Fe3 Ir1 Si2 Ti2 [Pn-3m] by r2SCAN meta-GGA → largest atomic moment 1.17 μB, magnetisation 0.00 T, size of the spin polarisation at Fermi level 0.00 %, lead of parallel spins over the best other order -48 meV per magnetic atom
Ti2Si2O7 [C2/m] by r²SCAN+U → largest atomic moment 0.73 μB, magnetisation 0.00 T, lead of parallel spins over the best other order -10 meV per magnetic atom
Mg1 Mo1 O6 Y2 [P21/c] by r2SCAN meta-GGA (remark: the magnetic order is undecided) → largest atomic moment 1.02 μB, magnetisation 0.00 T, lead of parallel spins over the best other order -1 meV per magnetic atom
Mo1 O7 Y2 [Immm] by r²SCAN+rVV10 → largest atomic moment 0.20 μB, magnetisation 0.00 T, lead of parallel spins over the best other order -12 meV per magnetic atom
Bi1 Ta2 V1 [P4/nmm] by r²SCAN+rVV10 → largest atomic moment 0.91 μB, magnetisation 0.00 T, size of the spin polarisation at Fermi level 0.00 %, lead of parallel spins over the best other order -19 meV per magnetic atom
Al7 La1 O18 V6 [R-3] by HSE06 hybrid DFT → largest atomic moment 2.06 μB, magnetisation 0.00 T, lead of parallel spins over the best other order -373 meV per magnetic atom
Br6 Si1 Yb1 [P-31m] by r²SCAN+rVV10 (remark: the magnetic order is undecided) → largest atomic moment 0.79 μB, magnetisation 0.00 T
B4 Mn4 Ta1 W2 [I4/mmm] by r2SCAN meta-GGA → largest atomic moment 1.90 μB, magnetisation 0.78 T, size of the spin polarisation at Fermi level 36 %, lead of parallel spins over the best other order 7.3 meV per magnetic atom
O4 Th1 V1 [P21/c] by HSE06 hybrid DFT (remark: the magnetic order is undecided) → largest atomic moment 0.71 μB, magnetisation 0.15 T, lead of parallel spins over the best other order 0.0 meV per magnetic atom
As1 Fe1 O1 Sr1 [Imm2] by r2SCAN meta-GGA → largest atomic moment 3.62 μB, magnetisation 0.00 T, lead of parallel spins over the best other order -254 meV per magnetic atom
V3MnCo4 [Im-3m] by r²SCAN+rVV10 → largest atomic moment 3.16 μB, magnetisation 1.20 T, size of the spin polarisation at Fermi level 69 %, lead of parallel spins over the best other order 79 meV per magnetic atom
LaNdCo3 [Cmc21] by r2SCAN meta-GGA (remark: 4f moments left out) → largest atomic moment 1.66 μB, magnetisation 0.00 T, size of the spin polarisation at Fermi level 0.00 %, lead of parallel spins over the best other order -32 meV per magnetic atom
RuTa2O7 [P1] by r²SCAN+rVV10 → largest atomic moment 1.05 μB, magnetisation 0.00 T, lead of parallel spins over the best other order -22 meV per magnetic atom
Ca1 Te2 Y1 [P63/mmc] by r²SCAN+rVV10 (remark: the magnetic order is undecided) → largest atomic moment 0.28 μB, magnetisation 0.00 T, size of the spin polarisation at Fermi level 0.00 %, lead of parallel spins over the best other order 0.0 meV per magnetic atom
Ga1 Li1 Mn2 [Fm-3m] by r2SCAN meta-GGA → largest atomic moment 3.96 μB, magnetisation 0.00 T, size of the spin polarisation at Fermi level 0.00 %, lead of parallel spins over the best other order -169 meV per magnetic atom
Ba3 Ir1 O5 [I4/mmm] by r2SCAN meta-GGA → largest atomic moment 1.17 μB, magnetisation 0.00 T, lead of parallel spins over the best other order -12 meV per magnetic atom